With scalar-relativistic LDA, we obtain for a pair of neutral Mo and Ru atoms in vacuum (ΔE = E_pair − ΣE_atom, lowest electronic state identified) (remark: not checked against measurements) an interaction energy (1.3 Å apart) of 31.67 eV, an interaction energy (1.4 Å apart) of 15.10 eV, an interaction energy (1.5 Å apart) of 5.100 eV, an interaction energy (1.6 Å apart) of -0.717 eV, an interaction energy (1.8 Å apart) of -5.479 eV and an interaction energy (2 Å apart) of -6.031 eV. Calculations on the reaction Si-CH3 + HF → Si-F + CH4 of one molecule with one Si-CH3 bond in amorphous SiC:H with a hydrogen content of 42 at.% (simulation cell Si40C44H60) (at one 1.85 Å bond chosen for a low-lying TS, where the attacked Si has 4 C neighbors and the leaving C has 3 H and 1 Si, at 105°, 111° and 116° to the bond) with r²SCAN on r²SCAN+rVV10 geometries (remark: the same calculation in r2SCAN+rVV10 missed its lab check on reaction energies; the glass is a bond-switching model) yield a reaction energy (from the free gas and the empty glass, with the by-product removed to the gas, negative if favourable) of -1.99 eV. With r2SCAN, we obtain for grain-boundary W in bcc Mo, S3 (112)[1-10] symmetric tilt boundary (on the most open Mo site of the GB, 1 solute/0.73 nm²) (remark: this method missed its lab check) a segregation energy from a substitutional site in bulk Mo (negative if bound) of 0.01 eV. With r²SCAN+rVV10, we obtain for Si(111)(2×2) + 3.9 H/nm², adsorbed on the bare adatom–rest-atom surface (1.53 nm² surface cell) a number of broken back bonds in the cell of 0.0. Calculations on an O atom (bonded to 1 Ga and 3 Zn; 3.15 Å from the defect) at interstitial H (charge -1; as H on metal; nearest metals Zn at 1.7 Å, Zn at 1.7 Å, Zn at 2.8 Å, Ga at 2.8 Å and Zn at 3.1 Å) in amorphous oxide of Ga and Zn in the atomic ratio 1:2 with r2SCAN (remark: not checked against measurements; a learned potential made the glass; usually not the lowest form at this charge; without the cell's charged background, about 0.2 eV higher per unit of positive charge; with the core hole its sign may differ) yield an initial-state O 1s binding-energy shift (relative to its element's mean in the defect-free film) of 0.04 eV and an initial-state O 1s binding-energy shift (relative to the same atom without the defect) of 0.10 eV. With ωB97M-V//ωB97X-D3(BJ), we obtain for the gas-phase dissociation NBr3 → NBr2 + Br (remark: not checked against measurements) a bond dissociation energy at 0 K of 1.11 eV. With optB88-vdW//rev-vdW-DF2, we obtain for the step in which adsorbed AlH(CH3)2Cl and adsorbed CoCl react to give adsorbed AlH(CH3)Cl and adsorbed Co(CH3)Cl on Al/Co-terminated CoAl(110) (remark: the same calculation in rev-vdW-DF2 missed its lab check; the program warned about an electronic state; a lower minimum lies just before the saddle; only an estimate, as no saddle converged; further bonds break past the saddle) an activation barrier from the separately adsorbed reactants of 0.79 eV. With HSE06, we obtain for interstitial O in monoclinic HfO2 (P21/c) (charge -1, spin 1/2, about C1 symmetry, nucleus: Hf with 8 O at 2.05 to 2.37 Å, 2.35 Å from the atom with the most spin) (remark: this charge is never the stable one; the isotropic part lacks core polarization) a principal ¹⁷⁷Hf hyperfine value (smallest in size) of -7.81 MHz, a principal ¹⁷⁷Hf hyperfine value (middle in size) of -8.42 MHz and a principal ¹⁷⁷Hf hyperfine value (largest in size) of -8.60 MHz. With transition-state theory on rev-vdW-DF2//r²SCAN+rVV10, we obtain for MoO2Cl2 adsorbed on a full inhibitor layer of aniline (bound by aniline + OH* → C6H6N* + H2O; 3.9 per nm²), less one molecule per cell, on amorphous Ta2O5 surface with an OH density of 4.7 nm⁻² (supercell area 1.27 nm², p_gas = 10 Pa) (remark: not checked against measurements; one patch of a glass that a learned potential made; the slab has a lower form; with estimated vibrations) a log10 of the equilibrium fractional coverage by the intact molecule, ignoring reactions (400 °C) of -10.2. With LAK with a full core hole on r²SCAN geometries, we obtain for the O atom (of those within 4 Å) whose 1s level changes most at an O vacancy (charge +2) in InGaZnO4 in the amorphous state (remark: such values missed their lab check; a learned potential made the glass; some sites include a lasting rearrangement of the glass) a centroid of the O K-edge absorption (over 528 to 548 eV, with 1 eV broadening, calibrated to ZnO's measured peak, mean over the 4 sites where it's bonded to 2 In and 1 Ga) of 538.20 eV, a centroid of the O K-edge absorption (over 528 to 548 eV, with 1 eV broadening, calibrated to ZnO's measured peak, mean over the 9 sites where it's bonded to 2 In, 1 Ga and 1 Zn) of 538.44 eV, a centroid of the O K-edge absorption (over 528 to 548 eV, with 1 eV broadening, calibrated to ZnO's measured peak, mean over the 6 sites where it's bonded to 3 In and 1 Ga) of 538.27 eV, a centroid of the O K-edge absorption (over 528 to 548 eV, with 1 eV broadening, calibrated to ZnO's measured peak, mean over the 4 sites where it's bonded to 3 In and 1 Zn) of 538.26 eV, a centroid of the O K-edge absorption (over 528 to 548 eV, with 1 eV broadening, calibrated to ZnO's measured peak, mean over the 6 sites where it's bonded to 1 In and 2 Ga) of 538.60 eV and a centroid of the O K-edge absorption (over 528 to 548 eV, with 1 eV broadening, calibrated to ZnO's measured peak, mean over the 6 sites where it's bonded to 1 In, 1 Ga and 1 Zn) of 538.46 eV. With r²SCAN+rVV10, we obtain for the reaction Si-O + HF → Si-F + H-O of one molecule with one Si-O bond in fluorosilicate glass (SiOF) with 7 atomic percent fluorine (model composition Si36F8O68) (one Si–O–Si linkage of 122° picked for low TS energy, reacting bond 1.62 Å, with 1 F and 3 O on the attacked Si and 2 Si on the leaving O) (remark: barely checked against measurements; the glass is a bond-switching model; probably about 0.2 eV too low, to judge by coupled cluster on molecules; the attacked bond doesn't fully break) a transition-state energy (relative to the free gas and the empty glass) of 0.57 eV and an activation barrier (from the molecule's lowest state beside the bond) of 1.01 eV. With r²SCAN+SOC, we obtain for CrB-type HfAl (Cmcm) (remark: not checked against measurements) a product ρλ of resistivity and mean free path (constant mean free path, along a) of 7.09 ×10⁻¹⁶ Ω m², a product ρλ of resistivity and mean free path (constant mean free path, along b) of 21.6 ×10⁻¹⁶ Ω m², a product ρλ of resistivity and mean free path (constant mean free path, along c) of 20.7 ×10⁻¹⁶ Ω m² and a product ρλ of resistivity and mean free path (constant mean free path, averaged over directions) of 12.7 ×10⁻¹⁶ Ω m². With PBEsol on HSE06 geometries, we obtain for interstitial hydrogen in alpha-quartz SiO2 (charge 0, spin 1/2, about C2 symmetry, nucleus: H with 6 O at 2.31 to 2.42 Å and 2 Si at 2.47 Å, part of the defect and with the most spin) (remark: this charge is never the stable one) an isotropic ¹H hyperfine coupling a of 1340 MHz, an axial ¹H hyperfine coupling b (A∥ = a + 2b) of 2.44 MHz and a net spin on the atom (in its Voronoi cell) of 0.794 electrons. Calculations on polar orthorhombic (Pca21) Hf0.5Zr0.5O2 with Al on 6.25% of the cation sites and compensating vacancies on 1.56% of the O sites (-1% biaxially strained (111) film, disorder represented by a single Hf15Zr15Al2O63 SQS, concerted polarization flip via Pbcm as the oxygens pass between cations from one side of their plane to the other) with r2SCAN (remark: the same calculation in r2SCAN+rVV10 missed its lab check; real films switch at far lower fields) yield an intrinsic coercive field from the path's steepest slope (forward) of 18.3 MV/cm and an intrinsic coercive field from the path's steepest slope (backward) of 15.5 MV/cm. With transition-state theory on r²SCAN+rVV10, we obtain for the reaction Si-O + H2 → Si-H + H-O of one molecule with one Si-O bond in B/P co-doped amorphous silica (3 B and 2 P per 14 Si, Si28B6P4O75 supercell) (for one representative 1.61 Å Si–O bond, attacked Si coordinated by 4 O, leaving O by 2 Si, Si–O–Si angle 137°) (remark: not checked against measurements; the glass is a bond-switching model; may be several orders of magnitude too high; no tunnelling or back reaction) a log10 of the rate constant in s⁻¹ (once the molecule is beside the bond, 25 °C) of -33.9 and a log10 of the rate per bond in s⁻¹ (in equilibrium with the gas at 1 bar, 25 °C) of -40.3. Calculations on the gas-phase reaction Ti(NMe2)3(OiPr) → Ti(NMe2)3 + OiPr with a collision-limit estimate on r²SCAN-D4//PBE0-D3(BJ) (remark: not checked against measurements) yield a log10 of an upper bound on the high-pressure rate constant in s⁻¹ (200 °C) of -29.5, a log10 of an upper bound on the high-pressure rate constant in s⁻¹ (300 °C) of -20.9 and a log10 of an upper bound on the high-pressure rate constant in s⁻¹ (400 °C) of -14.9.